At the GGA-PBE level, cubic copper chromium oxide CuCr2O4 (space group Fd-3m) shows a formation energy of -1.60 eV/atom. When CuCr2O4 (I41/amd) is measured, the formation enthalpy is -1293 kJ/mol (298 K).

At the HSE06 hybrid DFT level, rhombohedral potassium magnesium beryllium fluoride KMgBe3F9 (space group R3) shows a calculated least direct gap of 9.53 eV.

At the r2SCAN meta-GGA level, orthorhombic Pb2GeSiO6 (space group Pmn2_1) shows a formation energy of -1.95 eV/atom.

At the HSE06 hybrid DFT level, orthorhombic lithium calcium aluminum phosphide LiCaAlP2 (space group Cmc2_1) shows a calculated band gap of 1.57 eV.